Computed values

Crystal & Space group & Theory & Remark & Energy of mixing from MgSiO3 and MgSnO3 in the R-3 structure [meV/atom] \\
\hline
Mg2SnSiO6 & R3 & CAM-B3LYP & doubtful: it includes the strain energy of another functional's geometry & 38.63 \\